barium titanium oxide Ba2Ti3O8 (C2/m, monoclinic) by r2SCAN shifted to the HSE06 gap => energy at which direct absorption first reaches 1 per micrometre 4.61 eV, calculated absorption onset relative to the band gap 0.29 eV, energy at which direct absorption first reaches 10 per micrometre 4.77 eV, α_direct at λ = 589 nm 0.00 per μm, η_max of an ideal 0.5 μm thick solar cell (direct transitions only) 0.0 %
Ba2Sr3Au4 intermetallic (P2_1/c, monoclinic) by r2SCAN => density of states at the Fermi level 0.58 per eV per atom